Computed values

1. GeCSi6 (P-42m): PET-MAD-S 1.6 (machine-learned potential) ΔE_mix vs. P-4m2 GeSi3 and P-4m2 CSi3 56.31 meV atom⁻¹